DFT results

formula  system  functional  remark  lattice constant a [Å]  lattice constant c [Å]
GaN with dual cation substitution by Li (4.17%) and P (4.17%) in the layered-hexagonal (h-BN-type) phase, layers held planar  zero external stress, random alloy modelled by one Ga₄₄Li₂P₂N₄₈ SQS  PBEsol  not checked against measurements  3.291  4.702